DFT results

LDA gives rhombohedral In2SbAl2As5 (R3m) (lattice fixed to that of In2GaAl2As5) a N(E) within ~0.2 eV of EF of 0.288 states/eV per atom.
PBEsol gives trigonal Ti4Al2CN (P-3m1) (-1.2% equibiaxial strain in (10-10)) a N(E) within ~0.2 eV of EF of 0.442 states/eV per atom, an E(ε) − E(0) of 4.331 meV per atom and a direction-averaged in-plane stress σip (positive for tension) of -4.377 GPa.
WC gives orthorhombic FeNiB2 (Pmc2_1) (remark: doubtful) a N(E) within ~0.2 eV of EF of 0.214 states/eV per atom.
PW91 gives orthorhombic Ba2HfTiSe6 (Pmm2) (remark: doubtful) a N(E) within ~0.2 eV of EF of 0.100 states/eV per atom.